Task: estimate the PBEsol ΔSCF on r²SCAN+rVV10 geometries result for a surface Al atom (bonded to 6 Ni and 4 Al, and to Ni of the adsorbate; level with the adsorbate-free surface's top heavy atom) beside reacted Ni(CO)4 (split into C3NiO3 (on Al and Ni) and CO (on Ni)) on NiAl(110) (clean surface) (coverage 1.08 per nm²) (remark: its lab check passed, but had no case like this; its calibration, in a metal, may not carry over; other products may be lower).
Answer: Al 2p3/2 binding energy (referenced to the Fermi level, calibrated to one measured line) 72.50 eV

Q: What does r²SCAN ΔSCF on r²SCAN+rVV10 geometries give for a surface Al atom (bonded to 4 O, and to O of the adsorbate; 1.7 Å below the adsorbate-free surface's top heavy atom) beside reacted HCOOH (split into CHO2 (on Al) and H (on O)) on a-Al2O3 (7.2 OH/nm²) (coverage 0.90 per nm²) (remark: one small patch, and a learned potential made the glass; the surface is metastable, as it has a lower form; its calibration, in a metal, may not carry over; other products may be lower)?
A: The Al 2p3/2 core-level binding energy (CLBE, from the surface's pre-adsorption vacuum level, aligned to one measured peak) is 79.78 eV.